First-principles data

## Ta (P42/mnm), interstitial S, under 1 bar each of H2S and H2, if no compound forms
RPBE on rescaled r2SCAN geometries results
remark: not checked against measurements
log10 of the solubility in S atoms per host atom (100 °C): -3.5
log10 of the solubility in S atoms per host atom (400 °C): -3.4
log10 of the solubility in S atoms per host atom (800 °C): -3.3